LaSbS₂Br₂ [P2₁/c], vacant S site, on the 4e position, fractional coordinates 0.16, 0.07, 0.81 | r2SCAN+rVV10 with HSE06 band edges (remark: further charges may be stable) | transition level ε(+1/+2) measured from the VBM 1.14 eV | transition level ε(+1/+2) measured down from the CBM 1.85 eV | transition level ε(0/+1) measured from the VBM 1.37 eV | transition level ε(0/+1) measured down from the CBM 1.62 eV
In₄As₃P [P4̄3m], As-on-In antisite | r2SCAN+rVV10 with HSE06 band edges | transition level ε(+1/+2) measured from the VBM 0.28 eV | transition level ε(+1/+2) measured down from the CBM 0.37 eV | transition level ε(0/+1) measured from the VBM 0.64 eV | transition level ε(0/+1) measured down from the CBM 0.02 eV
In₂Cu₂SeS₃ [C2], vacant Cu site | DD-RSH-CAM | transition level ε(-1/0) measured from the VBM 0.05 eV | transition level ε(-1/0) measured down from the CBM 1.45 eV
wurtzite gallium mononitride [P6₃mc], Al–As complex (Al_Ga–As_N) | r²SCAN | transition level ε(+1/+2) measured from the VBM -0.35 eV | transition level ε(0/+1) measured from the VBM 0.08 eV